Simulation summary

In1 Si1 [#216] by LDA (remark: doubtful: it includes the strain energy of another functional's geometry) => ΔE (vs. I-4m2 phase) 114.0 meV/atom
wurtzite SiGe by PBE => ΔE (vs. I-4m2 phase) -270.6 meV/atom
SnGe [F-43m] by GFN1-xTB (tight binding) => ΔE (vs. I-4m2 phase) 135.0 meV/atom
Si2 Sn1 [#139] by LAK (remark: doubtful: it includes the strain energy of another functional's geometry) => ΔE (vs. I-4m2 phase) 590.9 meV/atom
Ga1 Pb1 [#166] by SCAN (remark: doubtful) => ΔE (vs. I-4m2 phase) 3.40 meV/atom
Pb1 Si1 [#186] by PET-OMAD-S (machine-learned potential) => ΔE (vs. I-4m2 phase) -48.48 meV/atom
Ge1 S4 Sb2 [#166] by PET-MAD-S 1.6 (machine-learned potential) (remark: doubtful: it includes the strain energy of another functional's geometry) => ΔE (vs. I-4m2 phase) 92.56 meV/atom
SiGa [Pm-3m] by PBE (remark: doubtful: it includes the strain energy of another functional's geometry) => ΔE (vs. I-4m2 phase) 120.2 meV/atom